Crystal, Symmetry, Case, Method, Remark, Result
reaction cyclo[CH2CH2CH2CHCHCH]* → chd* + H* on Al/Ru-terminated RuAl(110), -, "chd: 1,3-cyclohexadiene", rev-vdW-DF2, -, C-H distance in the transition state (breaking bond) 1.50 Å; magnitude of the transition state's imaginary frequency (rigid slab) 684 cm-1; net Bader charge on the adsorbate in the transition state -0.51 e; zero-point correction to the forward barrier -0.10 eV
Si2N2O, Cmc21, "vanadium (V, which isn't a vacancy) on Si's site, charge 0, spin 1/2, about C1 symmetry, nucleus: Si with 1 O at 1.62 Å and 3 N at 1.71 to 1.73 Å, 3.07 Å from the atom with the most spin", PBEsol on HSE06 geometries, -, net spin on the atom (in its Voronoi cell) 0.004 electrons
clean InAs(110), -, "reaction N2H4 → NHNH2* + H* (dissociative adsorption), lateral cell area of 1.57 nm²", transition-state theory on HSE06-D3(BJ)//r2SCAN+rVV10, r2SCAN+rVV10 missed its lab check on barriers, "log10 of the rate of crossing the barrier in s⁻¹ (from the gas at 1 Torr, per free site, 300 °C) -5.7; log10 of the rate of crossing the barrier in s⁻¹ (from the gas at 1 Torr, per free site, 400 °C) -4.6; log10 of the rate constant of crossing the barrier in s⁻¹ (from the adsorbed state, 100 °C) -14.1; log10 of the rate constant of crossing the barrier in s⁻¹ (from the adsorbed state, 200 °C) -8.6; log10 of the rate constant of crossing the barrier in s⁻¹ (from the adsorbed state, 300 °C) -5.1; log10 of the rate constant of crossing the barrier in s⁻¹ (from the adsorbed state, 400 °C) -2.6"
clean β-Si₃N₄(0001) surface, -, "Si atom (in Cl2HSi; bonded to H and 2 Cl, and to N of the surface) of reacted SiHCl3 (split into Cl2HSi (on N and Si) and Cl (on Si)), surface coverage 0.67 nm⁻²", r2SCAN on r2SCAN+rVV10 geometries, "the surface is metastable, as it has a lower form; other products may be lower", "Bader charge of Si (ground state) 2.83 e; Bader charge of Si (with the core hole, counting its charge) 2.25 e; adsorbate's gain of Bader electrons with the core hole (which overstates the charge transfer) 0.46"
OH-terminated bixbyite Y₂O₃(111) with a bridging OH density of 3.1 nm⁻², -, "C atom (in C2F3O2; bonded to 3 F and C) of the adsorbed product of the step OH* + CF3COOH → O2CCF3* + H2O, surface coverage 0.52 nm⁻²", r2SCAN on r2SCAN+rVV10 geometries, "the product may have lower forms; less sure, as electrons probably drifted into a level that the hole pulls down", "Bader charge of C (with the core hole, counting its charge) 0.90 e; adsorbate's gain of Bader electrons with the core hole (which overstates the charge transfer) 0.20"
"H_i defect in amorphous Ga-Zn oxide, cation ratio Ga:Zn = 5:1", -, 174-atom model no. 4, r2SCAN + transition-state theory, "a learned potential made the glass; the activation energy is too high, to judge by measurements", "log10 of the diffusivity's Arrhenius prefactor in cm²/s (charge +1, 100 to 400 °C) -1.0"
Mo, "Im3̄m, No. 229", "C_i-O_i defect pair, 108-site cell, pair separation 2.64 Å, 2 common host neighbours, C with 6 and O with 4 Mo neighbours", r²SCAN, -, change in the relaxation volume on pairing 0.3 Å³; largest displacement of a host atom 0.37 Å; Bader charge of C -1.46 e; shortest C-Mo distance 1.95 Å; Bader charge of O -1.23 e; shortest O-Mo distance 1.95 Å
gaseous PtOF, -, name: fluorooxoplatinum, binary-encounter-Bethe (BEB) theory on G0W0 levels//ωB97X-D3(BJ), not checked against measurements; a ground state's spin is unsure, total electron-impact ionization cross section at 12 eV 0.0779 Å²; total electron-impact ionization cross section at 15 eV 0.806 Å²; total electron-impact ionization cross section at 20 eV 2.59 Å²; total electron-impact ionization cross section at 30 eV 5.18 Å²; total electron-impact ionization cross section at 50 eV 7.57 Å²; total electron-impact ionization cross section at 70 eV 8.35 Å²